DFT results

| Compound | Symmetry | Case | Method | AMSET input static dielectric constant ε0 | Effective polar-optical-phonon (POP) energy [meV] |
|---|---|---|---|---|---|
| cubic K2Sn2O3 | - | - | phonons at Γ and the response to a field (r²SCAN+rVV10) | 8.7 | 48 |
| KP | P2_12_12_1 | - | phonons at Γ and the response to a field (r²SCAN) | 9.6 | 18 |
| chalcopyrite ZnSnP2 | - | temperature: 600, bands: hse06, carriers: electrons, doping: 19 | phonons at Γ and the response to a field (r²SCAN) | 12.8 | 42 |
| La3CuSnSe7 | P6_3 | - | phonons at Γ and the response to a field (r²SCAN+rVV10) | 16.7 | 21 |
| BaSnS2 | P2_1/c | - | phonons at Γ and the response to a field (r²SCAN+rVV10) | 15.2 | 21 |
| zinc blende GaP | - | - | phonons at Γ and the response to a field (r²SCAN) | 11.4 | 49 |
| Cd2Ge2AsP3 | C2 | - | phonons at Γ and the response to a field (r²SCAN) | 14.0 | 34 |
| chalcopyrite BeSiAs2 | - | - | phonons at Γ and the response to a field (r²SCAN) | 10.6 | 52 |
| sulvanite-type Cu3NbTe4 | - | temperature: 600, bands: hse06, carriers: holes, doping: 19 | phonons at Γ and the response to a field (r²SCAN) | 9.3 | 17 |
| Sc2SeS2 | C2/m | temperature: 300, bands: hse06, carriers: holes, doping: 19 | phonons at Γ and the response to a field (r²SCAN) | 19.7 | 44 |
| PbGe3Se4 | Pm | - | phonons at Γ and the response to a field (r²SCAN+rVV10) | 27.7 | 18 |
| Cu2GaAlSe4 | I-4 | - | phonons at Γ and the response to a field (r²SCAN) | 10.2 | 33 |
| MgCd2O3 | Cmc2_1 | - | phonons at Γ and the response to a field (r²SCAN) | 8.7 | 60 |
| CaIn2P2 | P6_3/mmc | temperature: 600, bands: hse06, carriers: holes, doping: 19 | phonons at Γ and the response to a field (r²SCAN+rVV10) | 16.6 | 40 |
| AgZn2InTe4 | I-42m | - | phonons at Γ and the response to a field (r²SCAN) | 11.4 | 22 |
| InGa7As8 | F-43m | - | phonons at Γ and the response to a field (r²SCAN) | 14.1 | 34 |
| Mg3ZnO4 | Pm-3m | - | phonons at Γ and the response to a field (r²SCAN) | 12.3 | 80 |
| HgCd2S3 | Cc | - | phonons at Γ and the response to a field (r²SCAN+rVV10) | 12.1 | 26 |
| CuGaSeS | I2_12_12_1 | - | phonons at Γ and the response to a field (r²SCAN) | 10.8 | 35 |
| Mg4CdSe5 | P3m1 | - | phonons at Γ and the response to a field (r²SCAN+rVV10) | 7.2 | 37 |
| WTeSe | P-3m1 | temperature: 900, carriers: electrons, doping: 19 | phonons at Γ and the response to a field (r²SCAN+rVV10) | 13.3 | 24 |
| InGa2Sb3 | Cc | - | phonons at Γ and the response to a field (r²SCAN+rVV10) | 17.1 | 25 |
| In4Se3S | Cm | temperature: 600, bands: hse06, carriers: holes, doping: 19 | phonons at Γ and the response to a field (r²SCAN+rVV10) | 9.4 | 29 |
| KGaSb4 | Pnma | - | phonons at Γ and the response to a field (r²SCAN) | 13.6 | 14 |